DFT results

DFT (r2SCAN) predicts that Ba₅B₄O₁₀F₂ (C2/c, #15) has an average phonon frequency of the Ba atoms of 101 1/cm, an average phonon frequency of the B atoms of 890 1/cm, an average phonon frequency of the O atoms of 452 1/cm and an average phonon frequency of the F atoms of 217 1/cm.

r2SCAN+rVV10 gives Hg₂ZnTe₃ (Cc, #9) an average phonon wavenumber of 98 1/cm, a Debye temperature from the mean phonon frequency of 188 K, a largest phonon band gap of 21 1/cm, a zero-point vibrational energy of 18.3 meV per atom and a c_v at 298 K of 0.172 J/(g K).

DFT (r2SCAN) gives FeON (I4/mmm, #139) an average phonon wavenumber of 389 1/cm, a Debye temperature from the mean phonon frequency of 747 K, a largest phonon band gap of 1369 1/cm, a zero-point vibrational energy of 72.4 meV per atom and a c_v at 298 K of 0.685 J/(g K).

DFT (r2SCAN) gives Ag₃TaS₄ (Pmn2₁, #31) an average phonon frequency of the Ag atoms of 66 1/cm, an average phonon frequency of the Ta atoms of 140 1/cm and an average phonon frequency of the S atoms of 251 1/cm.

r2SCAN+rVV10 gives TmAgTe₂ (P4̄2₁m, #113) an average phonon frequency of the Ag atoms of 71 1/cm, an average phonon frequency of the Tm atoms of 91 1/cm and an average phonon frequency of the Te atoms of 108 1/cm.

DFT (r2SCAN) predicts that Zn4MnSe5 (R3m) has an average phonon frequency of the Zn atoms of 145 1/cm, an average phonon frequency of the Mn atoms of 167 1/cm and an average phonon frequency of the Se atoms of 157 1/cm.

DFT (r2SCAN) predicts that MgZn₃O₄ (Cm, #8) has an average phonon frequency of the Mg atoms of 359 1/cm, an average phonon frequency of the Zn atoms of 185 1/cm and an average phonon frequency of the O atoms of 451 1/cm.

r2SCAN+U gives Ag₂FeGaO₄ (P3̄m1, #164) an average phonon frequency of the Ag atoms of 123 1/cm, an average phonon frequency of the Fe atoms of 245 1/cm, an average phonon frequency of the Ga atoms of 229 1/cm and an average phonon frequency of the O atoms of 451 1/cm.

DFT (r2SCAN) gives BaF4 (P21/m) an average phonon frequency of the Ba atoms of 86 1/cm and an average phonon frequency of the F atoms of 246 1/cm.

DFT (r2SCAN) gives Ca₂Al₃O₅(OH)₃ (Cmce, #64) an average phonon frequency of the Ca atoms of 214 1/cm, an average phonon frequency of the Al atoms of 479 1/cm, an average phonon frequency of the O atoms of 454 1/cm and an average phonon frequency of the H atoms of 1640 1/cm.

DFT (r2SCAN) gives Pd₃B (Pnma, #62) an average phonon frequency of the Pd atoms of 144 1/cm and an average phonon frequency of the B atoms of 400 1/cm.

DFT (r2SCAN) gives ScInF₆ (R3̄, #148) an average phonon frequency of the Sc atoms of 313 1/cm, an average phonon frequency of the In atoms of 186 1/cm and an average phonon frequency of the F atoms of 279 1/cm.

DFT (r2SCAN) gives CaMgSe₂ (R3̄m, #166) an average phonon frequency of the Ca atoms of 181 1/cm, an average phonon frequency of the Mg atoms of 188 1/cm and an average phonon frequency of the Se atoms of 132 1/cm.

r2SCAN+rVV10 gives TlSbH₂Cl₈ (P1̄, #2) an average phonon frequency of the Tl atoms of 30 1/cm, an average phonon frequency of the Sb atoms of 173 1/cm, an average phonon frequency of the H atoms of 1120 1/cm and an average phonon frequency of the Cl atoms of 157 1/cm.

DFT (r2SCAN) gives BaCuMgF₇ (P2₁/c, #14) an average phonon frequency of the Ba atoms of 97 1/cm, an average phonon frequency of the Cu atoms of 286 1/cm, an average phonon frequency of the Mg atoms of 343 1/cm and an average phonon frequency of the F atoms of 298 1/cm.

r2SCAN+U predicts that Nd₃FeO₆ (Cmc2₁, #36) has an average phonon frequency of the Nd atoms of 144 1/cm, an average phonon frequency of the Fe atoms of 273 1/cm and an average phonon frequency of the O atoms of 393 1/cm.

r2SCAN+rVV10 predicts that C6H8CdCl2N2 (P21/m) has an average phonon frequency of the N atoms of 657 1/cm, an average phonon frequency of the H atoms of 1705 1/cm, an average phonon frequency of the Cd atoms of 101 1/cm, an average phonon frequency of the C atoms of 863 1/cm and an average phonon frequency of the Cl atoms of 146 1/cm.

r2SCAN+rVV10 gives La₃AlS₆ (Cmc2₁, #36) an average phonon frequency of the La atoms of 111 1/cm, an average phonon frequency of the Al atoms of 327 1/cm and an average phonon frequency of the S atoms of 226 1/cm.

DFT (r2SCAN) predicts that Ba2ErCu3O6 (P4/mmm) has an average phonon frequency of the Ba atoms of 102 1/cm, an average phonon frequency of the Er atoms of 121 1/cm, an average phonon frequency of the Cu atoms of 206 1/cm and an average phonon frequency of the O atoms of 369 1/cm.

r2SCAN+rVV10 gives AgZnTe2 (I-42d) an average phonon frequency of the Ag atoms of 94 1/cm, an average phonon frequency of the Zn atoms of 135 1/cm and an average phonon frequency of the Te atoms of 105 1/cm.

r2SCAN+rVV10 predicts that CuPt₂F₁₂ (P1̄, #2) has an average phonon frequency of the Cu atoms of 240 1/cm, an average phonon frequency of the Pt atoms of 194 1/cm and an average phonon frequency of the F atoms of 332 1/cm.

DFT (r2SCAN) gives La3FeGaS7 (P63) an average phonon frequency of the La atoms of 103 1/cm, an average phonon frequency of the Fe atoms of 131 1/cm, an average phonon frequency of the Ga atoms of 186 1/cm and an average phonon frequency of the S atoms of 227 1/cm.

DFT (r2SCAN) gives Sr2ZnGe2OS6 (P-421m) an average phonon frequency of the Sr atoms of 108 1/cm, an average phonon frequency of the Zn atoms of 150 1/cm, an average phonon frequency of the Ge atoms of 231 1/cm, an average phonon frequency of the O atoms of 410 1/cm and an average phonon frequency of the S atoms of 245 1/cm.

DFT (r2SCAN) gives Cu₂MnSiS₄ (I4̄2m, #121) an average phonon frequency of the Cu atoms of 116 1/cm, an average phonon frequency of the Mn atoms of 154 1/cm, an average phonon frequency of the Si atoms of 378 1/cm and an average phonon frequency of the S atoms of 280 1/cm.

r2SCAN+U predicts that FeRuO4 (P21/c) has an average phonon wavenumber of 380 1/cm, a Debye temperature from the mean phonon frequency of 730 K, a largest phonon band gap of 0 1/cm, a zero-point vibrational energy of 70.8 meV per atom and a c_v at 298 K of 0.505 J/(g K).

r2SCAN+rVV10 predicts that Sr₅Bi₃ (P6₃/mcm, #193) has an average phonon frequency of the Sr atoms of 95 1/cm and an average phonon frequency of the Bi atoms of 68 1/cm.

DFT (r2SCAN) gives YPS (Pnma) an average phonon frequency of the Y atoms of 151 1/cm, an average phonon frequency of the P atoms of 268 1/cm and an average phonon frequency of the S atoms of 252 1/cm.

DFT (r2SCAN) gives Tm₄RhIn (F4̄3m, #216) an average phonon frequency of the Tm atoms of 91 1/cm, an average phonon frequency of the Rh atoms of 113 1/cm and an average phonon frequency of the In atoms of 104 1/cm.

DFT (r2SCAN) predicts that KIn(SeO₃)₂ (Pnma, #62) has an average phonon frequency of the K atoms of 138 1/cm, an average phonon frequency of the In atoms of 164 1/cm, an average phonon frequency of the Se atoms of 254 1/cm and an average phonon frequency of the O atoms of 422 1/cm.

DFT (r2SCAN) predicts that SrAl2TeO6 (C2/c) has an average phonon frequency of the Sr atoms of 149 1/cm, an average phonon frequency of the Al atoms of 468 1/cm, an average phonon frequency of the Te atoms of 190 1/cm and an average phonon frequency of the O atoms of 449 1/cm.

r2SCAN+U predicts that orthorhombic YMO has an average phonon frequency of the Y atoms of 180 1/cm, an average phonon frequency of the Mn atoms of 289 1/cm and an average phonon frequency of the O atoms of 414 1/cm.

DFT (r2SCAN) gives NbCoGe (Pnma, #62) an average phonon frequency of the Nb atoms of 179 1/cm, an average phonon frequency of the Co atoms of 217 1/cm and an average phonon frequency of the Ge atoms of 225 1/cm.